DFT results

Al4PN2Sb (Pm, No. 6) was studied in LDA, where its mean density of states in a window of roughly ±0.2 eV centred on EF equals 0.139 states/eV per atom.